Crystal & Space group & Theory & DOS near EF (about ±0.4 eV) [states/eV per atom] \\
\hline
RuNi6Zn & P4/mmm & HSE06 hybrid DFT & 0.691 \\